Computed values

Compound  Symmetry  System  Theory  Result  measured
cubic ordered InP0.25As0.75  P-43m, #215  ε = +1.6% along [111], all other strain components zero  PBEsol  lowest optical phonon frequency at Γ (imaginary shown as negative) 51.68 1/cm  -
NiAs-type FeS  -  with the lattice vectors of FeSe  PBEsol  lowest optical phonon frequency at Γ (imaginary shown as negative) 59.21 1/cm  -
tetragonal ordered PbS0.5Se0.5  P4/mmm, #123  -  BLYP  lowest optical phonon frequency at Γ (imaginary shown as negative) -64.68 1/cm  -
rhombohedral AlZnGaO4  R3m, #160  -  PBEsol  lowest optical phonon frequency at Γ (imaginary shown as negative) 101.3 1/cm  -
GaInP2  P3m1  -  GFN1-xTB (tight binding)  lowest optical phonon frequency at Γ (imaginary shown as negative) 40.69 1/cm  -
hexagonal BeLiAs  P63/mmc, #194  -  PBE  lowest optical phonon frequency at Γ (imaginary shown as negative) 69.33 1/cm; average high-frequency dielectric constant 11.05; static refractive index n(0) averaged over directions 3.324  -
tetragonal LiCs2SbBr6  P4/mmm, #123  -  SevenNet-0 (machine-learned potential)  lowest optical phonon frequency at Γ (imaginary shown as negative) -75.13 1/cm  -
tetragonal Ag3Pd  I4/mmm, #139  uniaxial strain ε = -1.5% along [001]  PBE  lowest optical phonon frequency at Γ (imaginary shown as negative) 115.8 1/cm  -
Fe5Co2Ni3  P4/mmm  -  EAM (force field)  lowest optical phonon frequency at Γ (imaginary shown as negative) 62.12 1/cm  -
hexagonal ordered W0.5Mo0.5S2  P-6m2, #187  ε = +2.4% along [11-20], all other strain components zero  PBE+D3(BJ)  lowest optical phonon frequency at Γ (imaginary shown as negative) 30.69 1/cm; average high-frequency dielectric constant 12.26; static refractive index n(0) averaged over directions 3.502  -
CdGeBr6  R3  -  PBE+D3(BJ)  lowest optical phonon frequency at Γ (imaginary shown as negative) 41.17 1/cm; average high-frequency dielectric constant 4.737; static refractive index n(0) averaged over directions 2.176  -
monoclinic SbNbO4  P21/c, #14  relaxed from P21/c  r²SCAN  lowest optical phonon frequency at Γ (imaginary shown as negative) 47.47 1/cm; average high-frequency dielectric constant 5.220; static refractive index n(0) averaged over directions 2.285  SbNbO4 (stibiocolumbite, Pna21): refractive index 2.3977 (single crystal, at 589 nm, least principal value)